First-principles data

| formula | space group | case | method | remark | surface energy σ [J/m²] |
|---|---|---|---|---|---|
| Ba4Sr3Ca2(100) | C2/m | 9.0 Å thick | r2SCAN+SOC | - | 0.4 |
| YRh2B2C(100) | I4/mmm | 3.7 Å thick | GGA-PBEsol | - | 2.1 |
| hexagonal YH3O3(10-10) | P63/m | 10.8 Å thick | N12-SX | doubtful: it includes the strain energy of another functional's geometry | 0.2 |
| CrCo5 | C2/m | (100) surface, 14.7 Å film | GGA-PBEsol | doubtful | 3.2 |
| AgAlO2(100) | Pna21 | 10.7 Å thick | HSE | - | 1.1 |
| Ga2SiSe(110) | I-42d | 6.0 Å thick | HSE | - | 0.7 |
| Mg2LaAu4Zn | R-3m | (11-20) surface, 4.5 Å film | GGA-PBEsol | - | 1.0 |
| Hf6VAs2(10-10) | P-62m | 6.4 Å thick | r2SCAN+SOC | doubtful: it includes the strain energy of another functional's geometry | 1.6 |
| Hg2Zn3S4Se(100) | I-4m2 | 5.9 Å thick | r²SCAN | - | 0.4 |
| Ti5AlSb2 | I4/mcm | (101) surface, 6.9 Å film | vdW-DF-cx | doubtful: it includes the strain energy of another functional's geometry | 2.0 |
| Cu5Ge | Cmmm | (100) surface, 7.3 Å film | PET-MAD-S 1.6 (machine-learned potential) | - | 1.5 |
| SrAsH(110) | P21/m | 15.8 Å thick | HISS | doubtful: it includes the strain energy of another functional's geometry | 0.3 |
| Sc4AgZn5 | P4/mmm | (110) surface, 4.6 Å film | r²SCAN | - | 1.3 |
| NbWMo2(100) | Immm | 9.5 Å thick | r2SCAN+SOC | - | 3.7 |
| Ti2Ni3Si4(11-20) | P-3m1 | 7.6 Å thick | HSE | doubtful: it includes the strain energy of another functional's geometry | 1.8 |
| Cu3SbTe4 | I-42m | (100) surface, 6.0 Å film | HSE | doubtful: it includes the strain energy of another functional's geometry | 0.5 |